## a-InGaZnO4 cooled at a rate of 3 × 10¹² K/s, O atom (of a hydroxyl; neighbours Ga at 1.94 Å (which has 5 O), In at 2.29 Å (6 O), In at 2.62 Å (6 O); H at 0.972 Å; 0.97 Å from the defect) at interstitial H (charge +1; as a hydroxyl; nearest metals Ga at 2.5 Å, In at 2.7 Å, Ga at 2.9 Å, In at 3.1 Å and Zn at 3.1 Å)
DFT (r2SCAN) results
remark: such values missed their lab check; a learned potential made the glass; the sign means little, as η is near 1
quadrupole coupling C_Q of ¹⁷O: 6.67 MHz
field-gradient asymmetry η: 0.98